Computed values

Task: estimate the r2SCAN+rVV10 result for an unsupported 5-cation-layer ZrO2 (111) slab cleaved from the monoclinic P21/c phase (double-sided H2O adsorption, 1 per side per 49 Å² cell) (remark: the same calculation in HSE06 missed its lab check; sensitive to the arrangement of H; the k-mesh can miss a band edge).
Answer: ionisation potential from the bulk valence band maximum averaged over the two faces 7.06 eV

Task: estimate the one-shot HSE06 on r2SCAN+rVV10 orbitals and geometries result for a free-standing (011) slab of polar orthorhombic (Pca21) HfO2 with 6 cation layers (P_s along c, 1 × (OH⁻ on the + face, H⁺ on the − face) adsorbed per cell of area 37 Å²) (remark: not checked against measurements; sensitive to the arrangement of H; the k-mesh can miss a band edge).
Answer: ionization energy at the positive polar face 7.71 eV, IE of the P⁻ face 6.52 eV, EA of the positively polarized surface 2.41 eV, electron affinity χ of the negatively poled surface 1.22 eV and calculated electronic band gap (counting any surface states) 5.3 eV

Task: estimate the one-shot HSE06 on r2SCAN+rVV10 orbitals and geometries result for an isolated slab with 5 metal-atom layers built from bulk P42/nmc Hf0.5Zr0.5O2 in the (101) orientation (indexing cell: 3.6 × 3.6 × 5.2 Å, cation order: alternating Hf/Zr planes, HCl coverage: 3 per 45 Å² cell on each face) (remark: this method missed its lab check; it may have no barrier to the lower form; sensitive to the arrangement of H; only metastable; the k-mesh can miss a band edge).
Answer: bulk-referenced IP of the surface with the higher vacuum energy 9.62 eV and ionisation energy from the bulk band edge (face with the lower vacuum level) 9.25 eV